DFT results

GFN1-xTB (tight binding) predicts that orthorhombic TiSi₃C₄ in #38 ((001) biaxial strain, ε_∥ = +2%, ε_⊥ = 0) has a strain-induced change in total energy of 11.39 meV atom⁻¹ and a direction-averaged in-plane stress σ_ip (positive for tension) of 7.734 GPa.
vdW-DF2 predicts that tetragonal silver mercury tin sulfide (Ag₂HgSnS₄) in #121 (uniaxial strain ε = +0.5% along [001]) has a strain-induced change in total energy of 0.037 meV atom⁻¹ and a tension-positive uniaxial stress of 0.096 GPa.